Within LDA, a free-standing 2D crystal of monoclinic W2MoS3Se3 (Cm, monoclinic) (2L) (remark: doubtful) is found to have an ionization potential of 5.0 eV.
a CrSi2-type NbGe2(0001) slab (6.8-Å-thick slab) was studied in r2SCAN, where its density of states within about 0.2 eV of the Fermi level equals 0.951 states/eV per atom.